DFT results

[HISS] tetragonal PdCuIn4 [I422, tetragonal], Au_Pd defect, with 25% gold: density of states within about 0.4 eV of the Fermi level = 0.320 states/eV per atom
[DFT (PBEsol)] tetragonal PrMn2Ge2 [I4/mmm, tetragonal], (100) surface plane, slab thickness = 3.9 Å (remark: doubtful): net magnetic moment = 1.68 μB per atom
[r2SCAN meta-GGA] orthorhombic antiperovskite Sr3SiO, P_O defect, with 25% phosphorus (remark: doubtful: the moment doesn't fit the electron count, so bands are partly filled on this k-mesh): net spin moment of the cell = 0.644 μB, largest spin moment on one atom = 0.097 μB
[r2SCAN meta-GGA] Rh3Sn [P63/mmc], (10-10) surface, 4.8 Å film: work function = 4.66 eV
[DFT-LDA] tetragonal ZrPd2Si2 [I4/mmm, tetragonal], Ge_Si defect, 1-in-10 replacement (remark: doubtful: it includes the strain energy of another functional's geometry): substitution energy = 0.64 eV
[PET-OMat-S (machine-learned potential)] tetragonal Sr3Zr2RuO9 [P4/mmm, tetragonal], Ca_Sr defect (site 1 of 2), 1-in-6 replacement: substitution energy = 0.58 eV
[rVV10] HfZr2S3Se3 [R3]: elastic constant C13 = 11.44 GPa, elastic constant C33 = 42.90 GPa, elastic constant C44 = 10.28 GPa, Poisson's ratio (Hill average) = 0.241
[r2SCAN meta-GGA] MgZrZn2, (110) film, about 12 Å thick, with Hf for the outermost Mg: work function = 4.23 eV
[rVV10] monoclinic AsSe2 [C2/m, monoclinic], 2D slab, number of layers: 3: hole mass (harmonic mean over directions) = 0.165 m_e
[PET-OMat-S (machine-learned potential)] cubic ordered Ti3Te0.5Se0.5 [Pm-3, cubic]: formation energy = -0.37 eV per atom
[HSE06 hybrid DFT] D03 Ta3W [Fm-3m, cubic], (110) surface plane, slab thickness = 9.2 Å (remark: doubtful: it includes the strain energy of another functional's geometry): surface energy = 2.82 J/m²
[DFT (PBEsol)] Mn5Ga6 [Immm], (001) surface, 17.7 Å film: surface energy = 1.59 J/m²